First-principles data

According to DFT-LDA, the anatase polymorph of TiO<sub>2</sub> with 1 O-site vacancy and substitution of 2 Ti by Al per 32 formula units (lowest arrangement found, stress-free, space group C2/m, the ideal anatase cell's axes a ≤ b) (remark: the same calculation in r2SCAN+rVV10 missed its lab check) has a soft-mode frequency (E ∥ a) of 248 cm-1, a b-axis soft-mode frequency of 238 cm-1, a soft-mode frequency (E ∥ c) of 349 cm-1, a ratio of the soft-mode dielectric strength to the ionic permittivity along a of 0.15, a relative contribution of the soft mode to the lattice dielectric constant along b of 0.13 and a soft-mode fraction of the ionic dielectric tensor component ε<sub>ion</sub>,cc of 0.42.
According to DFT (PBEsol), an anatase TiO<sub>2</sub> supercell of 16 formula units with 1 Ti replaced by In and 1 H added interstitially (lowest arrangement found, stress-free, space group Pm, the ideal anatase cell's axes a ≤ b) (remark: the same calculation in r2SCAN+rVV10 missed its lab check; the cell is polar, so this may be a frozen ferroelectric's response) has a soft-mode frequency (E ∥ a) of 52 cm-1, a b-axis soft-mode frequency of 224 cm-1, a soft-mode frequency (E ∥ c) of 297 cm-1, a ratio of the soft-mode dielectric strength to the ionic permittivity along a of 0.25, a relative contribution of the soft mode to the lattice dielectric constant along b of 0.38 and a soft-mode fraction of the ionic dielectric tensor component ε<sub>ion</sub>,cc of 0.20.